{"compound": "α-cristobalite SiO2(101) with a surface fluorine density of 4.9 nm⁻²", "system": "etch step (*O)SiF3 + COF2(g) → *OCOF + SiF4(g) (COF2 breaking the last Si-O back bond; once the site has reacted with 2 HF), 1.63 nm² cell", "method": "transition-state theory on HSE06-D3(BJ)//r²SCAN+rVV10 with a CCSD(T) cluster correction", "remark": "r2SCAN+rVV10 missed its lab check on barriers", "log base 10 of the number of barrier crossings per second per open site from the gas at 25 °C and 1 Torr": -34.3, "log base 10 of the number of barrier crossings per second per open site from the gas at 250 °C and 1 Torr": -19.8, "log base 10 of the number of barrier crossings per second per open site from the gas at 600 °C and 1 Torr": -11.9, "log10 of the rate constant in s⁻¹ for reaction from the adsorbed state at 25 °C": -28.9, "log10 of the rate constant in s⁻¹ for reaction from the adsorbed state at 250 °C": -12.3, "log10 of the rate constant in s⁻¹ for reaction from the adsorbed state at 600 °C": -3.4}
{"compound": "Si(001)-(2×1):H surface, apart from the reacting sites", "system": "reaction SiH2Cl2(g) → SiH2Cl* + Cl* (dissociative adsorption) at neighbouring atoms of two dimers in one row (bare Si and bare Si), 2.36 nm² cell", "method": "transition-state theory on r²SCAN+rVV10", "remark": "this method missed its lab check on barriers", "decadic logarithm of the rate per available site in 1/s, from the gas phase over the barrier, at 1 Torr and 400 °C": 1.1, "decadic logarithm of the rate per available site in 1/s, from the gas phase over the barrier, at 1 Torr and 600 °C": 1.2, "decadic logarithm of the rate per available site in 1/s, from the gas phase over the barrier, at 1 Torr and 800 °C": 1.4, "decadic logarithm of the rate per available site in 1/s, from the gas phase over the barrier, at 1 Torr and 1000 °C": 1.5, "log10 of the rate constant in s⁻¹ from the adsorbed state at 400 °C": 9.4, "log10 of the rate constant in s⁻¹ from the adsorbed state at 600 °C": 10.0}
{"compound": "H-terminated Si(001)-(2×1)", "system": "reaction GeCl2(g) + H* → GeHCl2* (insertion in a surface bond) at a surface Ge atom next to Ge, 2.36 nm² cell", "method": "transition-state theory on HSE06-D3(BJ)//r²SCAN+rVV10 with a CCSD(T) cluster correction", "remark": "not checked against measurements", "decadic logarithm of the rate of passage over the barrier (s⁻¹ per empty site) starting from gas at 1 Torr and 400 °C": -3.8, "decadic logarithm of the rate of passage over the barrier (s⁻¹ per empty site) starting from gas at 1 Torr and 600 °C": -2.6, "decadic logarithm of the rate of passage over the barrier (s⁻¹ per empty site) starting from gas at 1 Torr and 800 °C": -1.8, "decadic logarithm of the rate of passage over the barrier (s⁻¹ per empty site) starting from gas at 1 Torr and 1000 °C": -1.2, "log10 of the rate constant (s⁻¹) for reaction from the adsorbed state at 400 °C": 3.5, "log10 of the rate constant (s⁻¹) for reaction from the adsorbed state at 600 °C": 5.6}